Simulation summary

compound; case; method; remark; ε(0/-1) − E_VBM, Si0.25Ge0.75 [eV]; ε(0/-2) − E_VBM, Si0.25Ge0.75 [eV]; ε(-1/-2) − E_VBM, Si0.25Ge0.75 [eV]
O vacancy near the interface of SiO2 on relaxed Si0.25Ge0.75(001); 0.0 Å into the amorphous SiO2 from interface 1, at a site bonded to 2 Si; HISS; "one site in one model; one charge is only metastable; the same calculation in HSE06 missed its lab check"; 3.69; 2.57; 1.46